Calculated properties

r²SCAN predicts that an O atom (bonded to 3 In and 1 Ga; 3.97 Å from the defect) at interstitial H (charge +1; as a hydroxyl; nearest metals Ga at 2.5 Å, In at 2.5 Å, In at 2.6 Å, In at 2.6 Å and In at 3.1 Å) in amorphous In-Ga oxide (In:Ga = 3:1) (remark: such values missed their lab check; a learned potential made the glass) has a C_Q (e²qQ/h) of ¹⁷O of 1.90 MHz and an EFG asymmetry parameter η of 0.80.

HSE06 on r2SCAN geometries predicts that an O atom (bonded to 3 In; 2.68 Å from the defect) at an O vacancy holding two H (charge 0; as two H on metals; the missing O was bonded to 4 In; nearest metals In at 2.1 Å, In at 2.2 Å, In at 2.4 Å, In at 2.9 Å and In at 3.9 Å) in In$_{2}$O$_{3}$ in the amorphous phase (remark: such values missed their lab check; a learned potential made the glass) has a C_Q (e²qQ/h) of ¹⁷O of 5.68 MHz.

HSE06 on r2SCAN geometries predicts that an O atom (bonded to 2 Ga and 1 Zn; to 1 Ga and 3 Zn without the defect; 1.56 Å from the defect) at an O vacancy (charge +2; the missing O was bonded to 2 Ga and 1 Zn; nearest metals Ga at 1.6 Å, Ga at 2.0 Å, Zn at 2.0 Å, Zn at 3.0 Å and Zn at 3.4 Å) in amorphous Ga-Zn oxide (Ga:Zn = 1:1) (remark: such values missed their lab check; a learned potential made the glass; includes a lasting rearrangement of the glass) has a C_Q (e²qQ/h) of ¹⁷O of 5.32 MHz.

LAK on r2SCAN geometries gives an O atom (bonded to 2 In and 2 Zn at 2.05 to 2.22 Å) in a-In–Ga–Zn–O with cation ratio In:Ga:Zn = 3:2:1 (pristine, quenched model 5) (remark: such values missed their lab check; a learned potential made the glass) a C_Q (e²qQ/h) of ¹⁷O of 2.46 MHz.

r²SCAN gives an O atom (bonded to 2 In and 1 Ga; 3.64 Å from the defect) at interstitial H (charge +1; as a hydroxyl; nearest metals Ga at 2.5 Å, In at 2.6 Å, In at 2.9 Å, Ga at 3.1 Å and Ga at 3.2 Å) in amorphous In-Ga oxide (In:Ga = 1:1) (remark: such values missed their lab check; a learned potential made the glass) a C_Q (e²qQ/h) of ¹⁷O of 3.42 MHz and an EFG asymmetry parameter η of 0.36.

LAK on r2SCAN geometries predicts that an O atom (bonded to 4 In; 3.18 Å from the defect) at an O vacancy (charge +2; the missing O was bonded to 3 In; nearest metals In at 2.3 Å, In at 2.5 Å, In at 3.0 Å, In at 3.6 Å and In at 3.7 Å) in a-In-Zn-O (cation ratio In:Zn = 5:1) (remark: such values missed their lab check; a learned potential made the glass; includes a lasting rearrangement of the glass) has a C_Q (e²qQ/h) of ¹⁷O of 3.08 MHz.

LAK on r2SCAN geometries predicts that an O atom (neighbours Ga at 2.06 Å (which has 4 O), In at 2.18 Å (5 O), In at 2.18 Å (6 O), In at 2.21 Å (6 O); 3.72 Å from the defect) at an O vacancy holding one H (charge -1; as H on metal; the missing O was bonded to 4 In; nearest metals In at 2.0 Å, In at 2.5 Å, In at 2.5 Å, Ga at 2.7 Å and In at 3.2 Å) in a-In–Ga–Zn–O with cation ratio In:Ga:Zn = 10:1:1 (remark: such values missed their lab check; a learned potential made the glass; it may ionize in a larger cell; metals trap two of the electrons, and in HSE06 such forms are almost never as stable as charge +1; includes a lasting rearrangement of the glass) has a C_Q (e²qQ/h) of ¹⁷O of -1.80 MHz and an EFG asymmetry parameter η of 0.61.

r2SCAN with semicore states predicts that an O atom (bonded to 2 In and 2 Zn at 2.04 to 2.15 Å) in a-In-Zn-O (cation ratio In:Zn = 1:2) (pristine, quenched model 3) (remark: such values missed their lab check; a learned potential made the glass) has a C_Q (e²qQ/h) of ¹⁷O of 1.56 MHz.

LAK on r2SCAN geometries predicts that an O atom (bonded to 1 In and 3 Zn; 3.25 Å from the defect) at an O vacancy with one H 3.4 Å away (charge -1; as H on metal; the missing O was bonded to 4 Zn; the metals nearest to the vacant site are In at 1.8 Å, Zn at 1.9 Å, Zn at 1.9 Å, Zn at 2.7 Å and Zn at 3.1 Å) in amorphous In-Zn oxide (In:Zn = 1:3) (remark: such values missed their lab check; a learned potential made the glass; it may ionize in a larger cell; metals trap two of the electrons, and in HSE06 such forms are almost never as stable as charge +1) has a C_Q (e²qQ/h) of ¹⁷O of -1.91 MHz.

HSE06 on r2SCAN geometries gives an O atom (of a hydroxyl; neighbours Ga at 1.90 Å (which has 4 O), Zn at 2.11 Å (5 O), Zn at 2.14 Å (5 O); H at 1.000 Å; 1.0 Å from the defect) at interstitial H (charge +1; as a hydroxyl; nearest metals Ga at 2.3 Å, Zn at 2.4 Å, Ga at 2.5 Å, Ga at 2.5 Å and Zn at 2.6 Å) in a-Ga-Zn-O (cation ratio Ga:Zn = 2:1) (remark: such values missed their lab check; a learned potential made the glass; the sign means little, as η is near 1) a C_Q (e²qQ/h) of ¹⁷O of 4.53 MHz and an EFG asymmetry parameter η of 0.87.

LAK on r2SCAN geometries gives an O atom (bonded to 2 Ga and 1 Zn; 2.91 Å from the defect) at an O vacancy with one H 2.5 Å away (charge -1; as H on metal; the missing O was bonded to 2 In and 2 Zn; the metals nearest to the vacant site are In at 1.7 Å, Zn at 1.8 Å, In at 2.1 Å, Zn at 2.3 Å and Ga at 3.4 Å) in low-density amorphous structure of InGaZnO$_{4}$ at 5.24 grams per cubic centimetre (remark: such values missed their lab check; a learned potential made the glass; it may ionize in a larger cell; metals trap two of the electrons, and in HSE06 such forms are almost never as stable as charge +1; the sign means little, as η is near 1) a C_Q (e²qQ/h) of ¹⁷O of 4.45 MHz.

r²SCAN predicts that an O atom (bonded to 3 Ga; 3.08 Å from the defect) at interstitial H (charge -1; as H on metal; nearest metals Ga at 1.5 Å, Ga at 2.4 Å, Ga at 2.6 Å, Ga at 3.0 Å and Ga at 3.1 Å) in a-Ga-Zn-O (cation ratio Ga:Zn = 5:1) (remark: such values missed their lab check; a learned potential made the glass; usually not the lowest form at this charge) has a C_Q (e²qQ/h) of ¹⁷O of 5.47 MHz and an EFG asymmetry parameter η of 0.38.

LAK on r2SCAN geometries gives an O atom (bonded to 1 In and 2 Ga; 3.06 Å from the defect) at an O vacancy holding two H (charge +2; as one H on metal and a hydroxyl; the missing O was bonded to 3 Ga; nearest metals Ga at 1.8 Å, Ga at 2.1 Å, Ga at 2.1 Å, Ga at 3.1 Å and Ga at 3.6 Å) in amorphous In-Ga oxide (In:Ga = 1:5) (remark: such values missed their lab check; a learned potential made the glass) a C_Q (e²qQ/h) of ¹⁷O of 5.10 MHz.

LAK on r2SCAN geometries predicts that an O atom (bonded to 3 Ga; 3.16 Å from the defect) at interstitial H (charge -1; as H on metal; nearest metals Ga at 1.7 Å, Ga at 1.9 Å, Ga at 2.8 Å, Ga at 3.2 Å and Ga at 3.3 Å) in Ga$_{2}$O$_{3}$ in the amorphous phase (remark: such values missed their lab check; a learned potential made the glass; usually not the lowest form at this charge) has a C_Q (e²qQ/h) of ¹⁷O of 6.23 MHz.

r²SCAN predicts that an O atom (bonded to 3 In; 3.13 Å from the defect) at an O vacancy (charge +2; the missing O was bonded to 3 In; nearest metals In at 2.2 Å, In at 2.5 Å, In at 3.1 Å, Ga at 3.5 Å and In at 3.5 Å) in amorphous In-Ga-Zn oxide (In:Ga:Zn = 3:1:1) (remark: such values missed their lab check; a learned potential made the glass) has a C_Q (e²qQ/h) of ¹⁷O of 2.99 MHz and an EFG asymmetry parameter η of 0.68.

r²SCAN gives an O atom (of a hydroxyl; neighbours Zn at 1.99 Å (which has 5 O), Zn at 2.03 Å (4 O), Zn at 2.15 Å (5 O); H at 0.967 Å; 0.97 Å from the defect) at interstitial H (charge +1; as a hydroxyl; nearest metals Zn at 2.2 Å, Zn at 2.3 Å, Zn at 2.5 Å, Zn at 2.8 Å and Zn at 2.9 Å) in a-In-Zn-O (cation ratio In:Zn = 1:5) (remark: such values missed their lab check; a learned potential made the glass) a C_Q (e²qQ/h) of ¹⁷O of -7.12 MHz and an EFG asymmetry parameter η of 0.15.

LAK on r2SCAN geometries predicts that an O atom (bonded to 1 In and 3 Zn; 3.53 Å from the defect) at an O vacancy holding one H (charge -1; as H on metal; the missing O was bonded to 1 In and 2 Zn; nearest metals Zn at 1.6 Å, Zn at 1.8 Å, In at 1.8 Å, In at 2.8 Å and Zn at 2.8 Å) in a-In–Ga–Zn–O with cation ratio In:Ga:Zn = 1:1:4 (remark: such values missed their lab check; a learned potential made the glass; metals trap two of the electrons, and in HSE06 such forms are almost never as stable as charge +1; the sign means little, as η is near 1) has a C_Q (e²qQ/h) of ¹⁷O of -2.13 MHz.

LAK on r2SCAN geometries gives an O atom (bonded to 1 In, 1 Ga and 1 Zn; 3.73 Å from the defect) at interstitial H (charge -1; as H on metal; nearest metals Zn at 1.7 Å, Zn at 1.8 Å, In at 3.0 Å, Ga at 3.0 Å and In at 3.2 Å) in a-In–Ga–Zn–O with cation ratio In:Ga:Zn = 2:1:2 (remark: such values missed their lab check; a learned potential made the glass; usually not the lowest form at this charge) a C_Q (e²qQ/h) of ¹⁷O of 3.49 MHz.

r2SCAN with semicore states predicts that an O atom (bonded to 1 In and 2 Ga at 1.77 to 2.08 Å) in a-In-Ga-O (cation ratio In:Ga = 1:2) (pristine, quenched model 5) (remark: such values missed their lab check; a learned potential made the glass) has a C_Q (e²qQ/h) of ¹⁷O of 4.35 MHz.

r2SCAN with semicore states predicts that an O atom (bonded to 2 Ga and 1 Zn at 1.79 to 2.12 Å) in a-Ga-Zn-O (cation ratio Ga:Zn = 1:5) (pristine, quenched model 5) (remark: such values missed their lab check; a learned potential made the glass) has a C_Q (e²qQ/h) of ¹⁷O of 5.20 MHz.

LAK on r2SCAN geometries predicts that an O atom (bonded to 1 In, 1 Ga and 1 Zn at 1.85 to 2.05 Å) in a-In–Ga–Zn–O with cation ratio In:Ga:Zn = 1:3:6 (pristine, quenched model 6) (remark: such values missed their lab check; a learned potential made the glass) has a C_Q (e²qQ/h) of ¹⁷O of 4.93 MHz.

LAK on r2SCAN geometries predicts that an O atom (bonded to 2 In and 2 Ga at 1.87 to 2.47 Å) in a-In–Ga–Zn–O with cation ratio In:Ga:Zn = 2:3:1 (pristine, quenched model 8) (remark: such values missed their lab check; a learned potential made the glass) has a C_Q (e²qQ/h) of ¹⁷O of -3.66 MHz.

LAK on r2SCAN geometries predicts that an O atom (bonded to 2 In and 2 Zn; 2.88 Å from the defect) at interstitial H (charge -1; as a hydroxyl; nearest metals Zn at 2.4 Å, Zn at 2.5 Å, Zn at 2.5 Å, Zn at 2.6 Å and In at 3.0 Å) in a-In-Zn-O (cation ratio In:Zn = 2:1) (remark: such values missed their lab check; a learned potential made the glass; it may ionize in a larger cell; metals trap two of the electrons, and in HSE06 such forms are almost never as stable as charge +1) has a C_Q (e²qQ/h) of ¹⁷O of -2.33 MHz.

r²SCAN predicts that an O atom (bonded to 1 In and 2 Ga; 2.73 Å from the defect) at an O vacancy holding two H (charge +2; as one H on metal and a hydroxyl; the missing O was bonded to 2 In, 1 Ga and 1 Zn; nearest metals Zn at 2.0 Å, In at 2.2 Å, In at 2.3 Å, Ga at 2.5 Å and In at 3.4 Å) in amorphous In-Ga-Zn oxide (In:Ga:Zn = 1:2:1) (remark: such values missed their lab check; a learned potential made the glass) has a C_Q (e²qQ/h) of ¹⁷O of 5.85 MHz and an EFG asymmetry parameter η of 0.49.